compound, system, functional, remark, result
hydroxyl-covered wurtzite-type ZnO(0001) bearing 5.6 bridge-bonded OH groups per square nanometer, "Mo atom (bonded to 6 C) of intact adsorbed Mo(CO)6, adsorbed at an areal density of 0.92/nm²", HSE06 ΔSCF on r²SCAN+rVV10 geometries, not checked against measurements; the slab has an unscreened polarization field; a bond of the surface opens; less sure for a transition metal in a compound, Mo 3d5/2 chemical shift relative to Mo bonded to 6 C in gas-phase hexacarbonylmolybdenum(0) -3.77 eV
F-terminated monoclinic HfO2(001) (7.6 bridging F/nm²), "Mo atom (bonded to 6 F, and to O of the surface) of intact adsorbed MoF6, adsorbed at an areal density of 0.95/nm²", r²SCAN ΔSCF on r²SCAN+rVV10 geometries, "not checked against measurements; one of several forms of this termination; the surface is metastable, as it has a lower form; partly dissociated, with a bond stretched by over 18%; at best metastable, as a reacted form is lower; less sure, as electrons probably drifted into a level that the hole pulls down; less sure for a transition metal in a compound", Mo 3d5/2 CLS relative to Mo coordinated to 6 F in an isolated MoF6 molecule -2.47 eV; final-state component ΔE_final of the Mo 3d5/2 shift from Mo bonded to 6 F in MoF6 gas -2.33 eV
uncovered (111) face of iridium, "Mo atom (in Cl3Mo; bonded to 3 Cl, and to 3 Ir of the surface) of the adsorbed product of the step MoCl4* → MoCl3* + Cl* (earlier: MoCl5 dissociates at its bond to Cl), adsorbed at an areal density of 0.98/nm²", r²SCAN ΔSCF on r²SCAN+rVV10 geometries, not checked against measurements; the product may have lower forms; less sure for a transition metal in a compound, "vacuum-referenced Mo 3d5/2 binding-energy shift from Mo bonded to 6 C in gas-phase molybdenum hexacarbonyl (using the adsorbate-free surface's work function) -0.60 eV; initial-state part of the Mo 3d5/2 shift (relative to Mo bonded to 6 C in gaseous hexacarbonylmolybdenum, after adding the adsorbate-free surface's work function) 2.64 eV; final-state (screening) part of the Mo 3d5/2 shift (relative to Mo bonded to 6 C in gaseous hexacarbonylmolybdenum, after adding the adsorbate-free surface's work function) -3.24 eV"
"(111) facet of MgO, hydroxylated to 13.1 bridging OH per nm²", "Mo atom (bonded to 2 O and 2 Cl, and to O of the surface) of intact adsorbed MoO2Cl2, adsorbed at an areal density of 1.09/nm²", PBEsol ΔSCF on r²SCAN+rVV10 geometries, "not checked against measurements; a bond of the surface opens; less sure, as electrons probably drifted into a level that the hole pulls down; less sure for a transition metal in a compound", ΔBE(Mo 3d5/2) vs. Mo bonded to 2 O and 2 Cl in MoO2Cl2(g) -4.50 eV